Calculations on scandium indium nitride (ScInN2) (Pmmn, No. 59) with RPBE yield a calculated smallest direct gap of 2.050 eV.